bare (110) face of tungsten, reaction Mo(C6H6)2 → C12H11Mo* + H* (by C-H scission) at a full inhibitor layer of butanethiol (bound by BuSH → C4H9S* + ½ H2; 6.1 per nm²), less one molecule per cell,, simulation cell cross-section 1.48 nm²
functional: r2SCAN+rVV10
remark: the inhibitors move aside, over an unknown barrier; the reference layer relaxed to a lower form
Bader charge of the reacting C atom at the transition state: -0.49 e
Bader charge of the reacting H atom at the transition state: -0.15 e

bare (0001) face of ruthenium, reaction imidazole → C3H3N2* + H* (by C-H scission), simulation cell cross-section 1.01 nm²
functional: r2SCAN+rVV10
Bader charge of the reacting C atom at the transition state: 0.14 e
Bader charge of the reacting H atom at the transition state: -0.02 e

bare (111) face of copper, reaction Mn(iPr-amd)2 → C16H33MnN4* + H* (by C-H scission; Mn(iPr-amd)2 = bis(N,N'-diisopropylacetamidinato)manganese), simulation cell cross-section 1.48 nm²
functional: r2SCAN+rVV10
remark: crowded by its periodic images
Bader charge of the reacting C atom at the transition state: 0.55 e
Bader charge of the reacting H atom at the transition state: -0.23 e